Calculations on normal Si-O bond near the interface of a-La$_{2}$O$_{3}$ on a-SiO$_{2}$ (2.7 Å into the amorphous SiO2 from interface 1, total charge 0, reaction: Si-O + H2 → Si-H + H-O) with r²SCAN + transition-state theory with a kT/h prefactor (remark: one path at one site in one model; may include a change elsewhere in the stack; not checked against measurements) yield a log10 of the ZPE-corrected forward rate constant in s⁻¹ at 125 °C of -10.6, a log10 of the ZPE-corrected forward rate constant in s⁻¹ at 400 °C of -0.8, a log10(k$_{rev}$/s⁻¹) with zero-point energy correction at 125 °C of -7.7 and a log10(k$_{rev}$/s⁻¹) with zero-point energy correction at 400 °C of 0.9.
With r²SCAN+rVV10, we obtain for the reaction Hf(OtBu)4 → Hf(OtBu)3* + OtBu* (Hf(OtBu)4 = tetrakis(tert-butoxo)hafnium) at a full inhibitor layer of 3-hexyne (bound by hexyne → C6H9* + ½ H2; 2.7 per nm²), less one molecule per cell, on clean Cu(111) (1.48 nm² cell) (remark: not checked against measurements; the inhibitors move aside, over an unknown barrier) a saddle-point energy relative to the isolated reactants of 1.33 eV, a transition-state energy relative to the adsorbed state of 2.38 eV, a change in transition-state energy due to the inhibitor (inhibited − uninhibited, most favorable site on each) of 2.37 eV and an energy of the adsorbed products relative to the separated reactants of -0.10 eV.
Calculations on a free-standing (-101) slab of monoclinic (P21/c) ZrO$_{2}$ with 8 cation layers (bare) with r²SCAN+rVV10 (remark: not checked against measurements) yield an ECN of cation layer 1 from each surface, averaged over the two sides of 4.8, an ECN of cation layer 2 from each surface, averaged over the two sides of 6.8, an ECN of cation layer 3 from each surface, averaged over the two sides of 6.9 and an ECN of cation layer 4 from each surface, averaged over the two sides of 6.8.
With LDA, we obtain for wurtzite ZnO with Li on 16.7% of the cation sites and Al on 16.7% of the cation sites (stress-free, one quasi-random Zn32Li8Al8O48 cell) (remark: not checked against measurements) an open-circuit LA velocity along c, v$_{L}$^D of 6.49 km/s.
With ωB97X-D3(BJ), we obtain for gaseous MoOCl(NEtMe)⁺ (doublet, cation of: chloro(ethylmethylamido)oxomolybdenum) an internuclear separation R(Mo–O) of 1.630 angstrom, an internuclear separation R(Mo–Cl) of 2.215 angstrom, an internuclear separation R(Mo–N) of 1.871 angstrom, a θ(Cl–Mo–N) of 132 deg, a θ(Cl–Mo–O) of 118 deg and a θ(N–Mo–O) of 110 deg.
With r²SCAN+rVV10, we obtain for the band of the O-H stretch of weakly hydrogen-bonded OH bonded to two Al (3 modes per cell) at the reacting site after the step O-H* + HfCl4 → O-HfCl3* + HCl on α-Al$_{2}$O$_{3}$(0001) (hydroxylated, bridging OH: 15.3 nm⁻²) (1.4 nm² cell) (remark: such values missed their lab check in r2SCAN+rVV10; the product may have lower forms) a harmonic freq. (intensity-weighted avg.) of 3723 cm^-1 and a harmonic band position after H → D exchange of 2711 cm^-1.
With scalar-relativistic PBE0, we obtain for the isolated neutral Mo–Cs diatomic system (lowest electronic state found, relative to the separate atoms) (remark: not checked against measurements) a pair potential V(r) at r = 2.4 Å of 1.171 eV, a pair potential V(r) at r = 2.6 Å of 0.472 eV, a pair potential V(r) at r = 2.8 Å of 0.022 eV and a pair potential V(r) at r = 3 Å of -0.278 eV.
Calculations on dissociation of adsorbed CH$_{4}$ into CH$_{3}$* and H* on Al-terminated Al$_{3}$Ti(110) with harmonic transition-state theory on r²SCAN+rVV10//rev-vdW-DF2 (remark: the same calculation in rev-vdW-DF2 missed its lab check on barriers) yield a base-10 logarithm of the forward reaction rate constant in s⁻¹ at 200 °C of -5.5, a base-10 logarithm of the forward reaction rate constant in s⁻¹ at 300 °C of -2.7, a base-10 logarithm of the forward reaction rate constant in s⁻¹ at 400 °C of -0.7, a common logarithm of the rate constant of the back reaction in s⁻¹ per site, at 300 °C and unit coverages of 2.9 and a log10 of the reactive sticking probability at 300 °C of -14.2.
Calculations on CuBi intermetallic (Pmma, orthorhombic) (r2SCAN structure, axes b < a < c) with r²SCAN + spin-orbit coupling (remark: without dispersion, so weakly bound layers or chains may lie too far apart) yield a Sharvin conductance per unit area through the (001) plane of 0.0742 ×10¹⁵ S/m², a Sharvin conductance per unit area through the (100) plane of 0.343 ×10¹⁵ S/m², a Sharvin conductance per unit area through the (010) plane of 0.348 ×10¹⁵ S/m², a Sharvin conductance per unit area through the (110) plane of 0.361 ×10¹⁵ S/m², a Sharvin conductance per unit area through the (101) plane of 0.297 ×10¹⁵ S/m² and a Sharvin conductance per unit area through the (011) plane of 0.311 ×10¹⁵ S/m².
With r²SCAN+rVV10 with HSE06 band edges + a hydrogenic model with r²SCAN's band mass, we obtain for interstitial F (F$_\text{i}$) in rhombohedral Sb$_{2}$Te$_{3}$ (in the growth that favours it most, with chemical potentials relative to the elements of -3.24 eV for F) (remark: an unsure finite-size correction; a lower state may be missing; not checked against measurements) a formation energy at the VBM for charge state 0 of 0.94 eV.
Calculations on a substitutional Ga impurity at the Si site (Ga$_\text{Si}$) in beta-Si$_{3}$N$_{4}$ (in its lowest form at each charge) with HSE06 (remark: not checked against measurements) yield a (0/−) charge transition level above the VBM of 0.64 eV, a ∂(ε(0/-1) − E$_{VBM}$)/∂P of -1 meV/GPa and a pressure coefficient of the depth of the (0/-1) charge transition level below the conduction band edge of 15 meV/GPa.
With r2SCAN, we obtain for an In atom (bonded to 6 O; 3.16 Å from the defect) at an O vacancy holding two H (charge 0; as two H on metals; the missing O was bonded to 1 In, 1 Ga and 2 Zn; nearest metals Ga at 1.9 Å, Zn at 2.1 Å, Zn at 3.1 Å, In at 3.3 Å and In at 3.4 Å) in amorphous InGaZnO4 (cooled at 270 K/ps) (remark: not checked against measurements; a learned potential made the glass; includes a lasting rearrangement of the glass; with the core hole its sign may differ) an initial-state In 1s core-level shift (CLS) from the mean In binding energy in the defect-free film of 0.54 eV and a ΔE$_{B}$(In 1s, initial state) with respect to the same site in the defect-free cell of 0.68 eV.
With PBEsol + Boltzmann transport with a constant mean free path, we obtain for SrAu$_{2}$Al$_{2}$ intermetallic (P4/nmm, tetragonal) (r2SCAN structure) (remark: not checked against measurements) a transverse orbital magnetoresistance ratio averaged over three axes for field times mean free path of 100 T nm of 3.0 %, a transverse orbital magnetoresistance ratio averaged over three axes for field times mean free path of 1000 T nm of 91 %, an orbital Δρ/ρ (B ∥ I, three-axis average, Bℓ = 100 T nm) of 1.4 % and an orbital Δρ/ρ (B ∥ I, three-axis average, Bℓ = 1000 T nm) of 20 %.
Calculations on the reaction SiF(CH3)3* → SiF(CH3)2* + CH3* on Ru(0001) with rev-vdW-DF2 yield a silicon-carbon distance in the activated complex (bond being broken) of 2.11 angstrom, an absolute value of the transition-state imaginary frequency, frozen slab of 206 cm^-1, a q$_{Bader}$(ads) at the TS of -0.10 e and a ΔZPE‡ (forward) of -0.10 eV.
Calculations on amorphous In-Zn-O (In:Zn = 1:3) containing one interstitial O$_{2}$ molecule (at a site beside a void where it rests at charge 0 as a triplet O2 molecule, with O bonded to Zn at 2.23 Å, and O bonded to In at 2.48 Å, Fermi level at the conduction band minimum, against O2 gas) with r2SCAN (remark: a learned potential made the glass; not checked against measurements, and a related check on crystals missed; without dispersion; one site in one model; in a larger cell the conduction band may take its electrons) yield a formation energy of the defect in the -2 charge state of 0.54 eV.
Calculations on Al$_{0.83}$Sc$_{0.17}$N (wurtzite), Ga content 8.33% of cation sites (stress-free, one quasi-random Al36Sc8Ga4N48 cell, uniform polarization reversal through the layered hexagonal structure) with r²SCAN+rVV10 (remark: this method missed its lab check; real films switch at far lower fields) yield an intrinsic E$_{c}$ from the steepest slope of the path (forward) of 23.3 MV/cm and an intrinsic coercive field for backward switching, from the steepest slope of the energy path of 23.1 MV/cm.
Calculations on Al(CH3)3 adsorbed on Al/Ni-terminated NiAl(110) precovered with 1.2 iPr-amd per nm² (1.64 nm² cell, iPr-amd: N,N'-diisopropylacetamidinate) with r²SCAN+rVV10//rev-vdW-DF2 (remark: the same calculation in rev-vdW-DF2 missed its lab check on clean surfaces) yield an E$_{ads}$ (negative if bound) of -0.75 eV.
Calculations on the gas-phase reaction Rh(EtCp)(cod) → Rh(CH3)(cod) + cyclo[C(CH2)CHCHCHCH] (cod: 1,5-cyclooctadiene) with ωB97M(2)//PBE0-D3(BJ) (remark: not checked against measurements) yield a ΔH_298K of reaction of 348.3 kJ/mol.
With DD-PBE0, we obtain for interstitial F in amorphous In-Ga-Zn oxide (In:Ga:Zn = 3:1:2) (Fermi level at the conduction band minimum, against ½F2) (remark: a learned potential made the glass; not checked against measurements) a site-to-site variation (standard deviation) of ΔH$_{f}$ for the defect with charge -1 of 0.29 eV.
With r²SCAN-D4//ωB97X-D3(BJ), we obtain for e + PFBr$_{2}$ → F + PBr$_{2}$+ + 2e (dissociative ionization, gas phase) (remark: not checked against measurements) a thermodynamic energy threshold E$_{thr}$ at 0 K of 13.27 eV.
With ωB97M-V//ωB97X-D3(BJ), we obtain for the fragmentation of gaseous CFClBr⁺ to CClBr⁺ and a neutral F atom (remark: not checked against measurements) an energy of dissociation at 0 K of 5.16 eV.
With LAK + Boltzmann transport with a constant mean free path, we obtain for ScPd intermetallic (Pm-3m, cubic) (r2SCAN structure) (remark: not checked against measurements) a transverse orbital magnetoresistance ratio averaged over three axes for field times mean free path of 100 T nm of 0.46 %, a transverse orbital magnetoresistance ratio averaged over three axes for field times mean free path of 1000 T nm of 14 %, an orbital Δρ/ρ (B ∥ I, three-axis average, Bℓ = 100 T nm) of 0.31 % and an orbital Δρ/ρ (B ∥ I, three-axis average, Bℓ = 1000 T nm) of 8.7 %.
Calculations on the isolated neutral He–B diatomic system (lowest electronic state found, classical scattering by the repulsive part of the potential, by centre-of-mass energy) with scalar-relativistic PBE0 (remark: not checked against measurements) yield a σ$_{m}$ at 100 eV of 0.569 Å², a σ$_{m}$ at 300 eV of 0.222 Å² and a σ$_{m}$ at 1000 eV of 0.0548 Å².
With harmonic transition-state theory on r²SCAN+rVV10//rev-vdW-DF2, we obtain for the reaction Ir(EtCp)(cod)* → Ir(cod)* + (EtCp)* on Ir(111) precovered with 5.0 O per nm² (1.61 nm² cell, cod: 1,5-cyclooctadiene) (remark: the same calculation in rev-vdW-DF2 missed its lab check on clean surfaces' barriers; the saddle is mainly another motion than the bond's breaking; may be too fast, as any rise to the separated fragments isn't counted) a base-10 logarithm of the forward reaction rate constant in s⁻¹ at 200 °C of 2.4, a base-10 logarithm of the forward reaction rate constant in s⁻¹ at 300 °C of 4.3 and a base-10 logarithm of the forward reaction rate constant in s⁻¹ at 400 °C of 5.6.